Simulation summary

MS0 gives Hf4C3N (space group P4/mmm) a D(E) averaged from about 0.2 eV below to about 0.2 eV above E$_{F}$ of 0.168 states/eV per atom.

HSEsol predicts that Ta$_{3}$Nb$_{4}$ (space group I4/mmm) (+1.5% biaxial strain in the (110) plane) has a D(E) averaged from about 0.2 eV below to about 0.2 eV above E$_{F}$ of 1.138 states/eV per atom, a strain energy E$_{s}$ of 3.462 meV/atom and a mean in-plane stress σ$_{∥}$ (positive = tensile) of 2.309 GPa.